First-principles data

PET-OMat-S (machine-learned potential) predicts that orthorhombic Pd4PtFe3 (Pmmm) has an enthalpy of formation of -0.09 eV/atom.
PBEsol predicts that tetragonal Al4Fe5Cr (P4/mmm) (+2.25% strain along the [001] axis, no transverse cell relaxation) (remark: doubtful) has a magnetic moment per atom of 0.14 μB per atom.
PBEsol+DMFT predicts that tetragonal In2ZnRh4Fe (P4/mmm) has a largest long-lived d-shell local moment in the paramagnetic state of 3.026 μB and a largest instantaneous d-shell moment m_inst of 3.142 μB.
PBEsol predicts that orthorhombic Co2Pd3 (Cmmm) (parallel (FM) spin order) has a lattice constant a of 3.981 angstrom, a lattice parameter b of 12.42 angstrom, a length of lattice vector c of 2.657 angstrom, a density of 11.05 g cm⁻³ and an average nearest-neighbor distance ⟨dNN⟩ of 2.472 angstrom.